Q: What does r2SCAN+rVV10 give for Ba₂Zn₂Be₂Mn₂As₂Te₅(110) surface [I4̄m2]?
A: The surface energy σ is 0.76 J m-2.

Task: estimate the r²SCAN result for cesium strontium yttrium arsenide (CsSr₄YAs₄) [P2₁/m].
Answer: crystal density 3.95 g/cm³, energy above the convex hull of competing phases 114 meV atom⁻¹ and energy of cohesion 3.57 eV/atom

Task: estimate the r²SCAN result for copper scandium oxide (CuSc₃O₆) [Cmmm].
Answer: atomic volume 11.4 Å3/atom

Task: estimate the r²SCAN result for thorium iron germanide (ThFe₁₀Ge₂) [Immm].
Answer: highest magnetic moment on any atom 2.87 Bohr magnetons, magnetization 1.61 T, unsigned degree of spin polarisation at EF 46 % and energy of the lowest non-ferromagnetic order relative to the ferromagnetic state 181 meV per magnetic atom

Task: estimate the HSE result for Cs₂RbAg₃Bi₂ intermetallic [R3̄m].
Answer: calculated lowest direct bandgap 1.93 eV and calculated electronic band gap Eg with SOC included 1.29 eV

Task: estimate the the learned potential PET-MAD, at its own relaxed structure and not DFT's result for zinc gold oxide (ZnAu₂O₄) [P2/m].
Answer: equilibrium volume predicted by a machine-learned interatomic potential 13.89 Å3/atom, formation energy ΔEf with structures relaxed and evaluated by a machine-learned interatomic potential -0.517 eV/atom and machine-learned force field energy above the hull of competing phases at MLFF-optimised geometries 81 meV atom⁻¹

Q: What does r2SCAN+rVV10 give for V2O5 [P-62m]?
A: The net magnetic moment μ is 0.00 μ_B/atom.

In experiments on MoBe12 (I4/mmm), the band gap is 0 eV (metallic, no gap).
Q: What does r²SCAN give for MoBe₁₂ intermetallic [I4/mmm]?
A: The calculated electronic band gap is 0.00 eV.

Q: What does an optimally tuned hybrid with spin-orbit coupling give for RbPO₃ [Cmcm]?
A: The calculated electronic band gap is 7.83 eV.

Task: estimate the r²SCAN result for CoPd₃Zn₄ intermetallic [Im3̄m] (spin-paired calculation).
Answer: calculated electronic band gap 0.00 eV

Q: What does PBEsol+DMFT at 600 K, paramagnetic give for Mg₁₇Ni₈Al₈SiO₁₇ [P4/mmm] (double counting: following, bands: pbesol, kelvin: 600)?
A: The DMFT spectral gap in the paramagnetic state is 0.0 eV, the m*/m_DFT from DMFT is 1.05, the DMFT Sommerfeld coefficient Cel/T per formula unit is 12.3 mJ/(mol K²), the maximum persistent local magnetic moment along one axis in the paramagnetic state (DMFT) is 0.01 Bohr magnetons and the largest single-axis instantaneous local moment from dynamical mean-field theory is 0.84 Bohr magnetons.

Task: estimate the r²SCAN result for manganese aluminum carbide (Mn₂AlC) [P6₃/mmc].
Answer: highest magnetic moment on any atom 2.34 Bohr magnetons, magnetization 0.00 T, unsigned degree of spin polarisation at EF 0.00 % and energy of the lowest non-ferromagnetic order relative to the ferromagnetic state -31 meV per magnetic atom

Q: What does r²SCAN give for Sc3BBi [Pm-3m]?
A: The atomic volume is 20.4 Å3/atom.

Q: What does r2SCAN+rVV10 give for GeAs₂Se₅ [P1]?
A: The net magnetic moment μ is 0.00 μ_B/atom.

Task: estimate the r2SCAN+rVV10 result for FeSc2TaS6 [P-31m].
Answer: highest magnetic moment on any atom 3.06 Bohr magnetons, magnetization 0.00 T, unsigned degree of spin polarisation at EF 0.00 % and energy of the lowest non-ferromagnetic order relative to the ferromagnetic state -20 meV per magnetic atom

Task: estimate the the RPA on the volume (on r2SCAN's orbitals) result for calcium gallium aluminum selenide (CaGaAlSe₄) [P4/nbm].
Answer: RPA atomic volume 24.88 Å3/atom

Task: estimate the r2SCAN+U result for copper iron rhodium oxide (CuFeRh₂O₅) [Cmcm].
Answer: crystal density 7.28 g/cm³, energy above the convex hull of competing phases 185 meV atom⁻¹ and DOS(EF) 0.27 per eV per atom

Task: estimate the r2SCAN+U result for Sr2YMnO5 [Pnma].
Answer: net magnetic moment μ 0.00 μ_B/atom

Task: estimate the r2SCAN+rVV10 result for tungsten rhodium arsenide (WRh₃As₅) [P2₁/m].
Answer: crystal density 9.40 g/cm³, energy above the convex hull of competing phases 113 meV atom⁻¹, energy of cohesion 4.97 eV/atom and DOS(EF) 0.35 per eV per atom

Task: estimate the r²SCAN result for the (0001) surface of BiHg3Se4I [P63mc].
Answer: surface energy σ 0.10 J m-2

Task: estimate the HSE result for zinc thorium oxide (ZnThO₃) [Pnma].
Answer: calculated electronic band gap 5.08 eV

Task: estimate the r2SCAN+rVV10 result for lanthanum silver tin oxide (LaAg₃SnO₅) [P2].
Answer: heat of formation -1.55 eV/atom

Q: What does r²SCAN give for cobalt hafnium niobium nitride (Co₂Hf₂NbN₅) [P2/m]?
A: The heat of formation is -1.08 eV/atom.

Task: estimate the the RPA on the volume (on PBEsol's orbitals) result for sodium cobalt aluminum oxide (Na₂CoAlO₄) [P2/m].
Answer: RPA atomic volume 9.52 Å3/atom

Q: What does r2SCAN+rVV10 give for GaS2 [Pbcn]?
A: The atomic volume is 22.1 Å3/atom.

Q: What does r2SCAN+rVV10 give for zinc niobium telluride (Zn₂Nb₂Te₅) [P1]?
A: The crystal density is 6.62 g/cm³, the energy above the convex hull of competing phases is 67 meV atom⁻¹, the energy of cohesion is 3.75 eV/atom and the DOS(EF) is 0.18 per eV per atom.

Task: estimate the r²SCAN result for Ba₂WPN₅ [Pm].
Answer: net magnetic moment μ 0.00 μ_B/atom

Task: estimate the r²SCAN result for cobalt hafnium germanide (Co₂HfGe) [Pnma].
Answer: B0 159 GPa

Q: What does r2SCAN+rVV10 give for ordered In₀.₇₅Ga₀.₂₅Bi [P4̄3m]?
A: The B0 is 40 GPa.

Task: estimate the r2SCAN+rVV10 result for ZrAs₂O₅ [P1̄].
Answer: calculated lowest direct bandgap 3.86 eV

Q: What does r²SCAN give for Sc₃ZrGeAs₃ [Pm3̄m]?
A: The crystal density is 5.30 g/cm³, the energy above the convex hull of competing phases is 97 meV atom⁻¹, the energy of cohesion is 5.10 eV/atom and the DOS(EF) is 0.26 per eV per atom.

Q: What does r2SCAN+U give for indium vanadium oxide (InVO₃) [C2]?
A: The heat of formation is -2.20 eV/atom.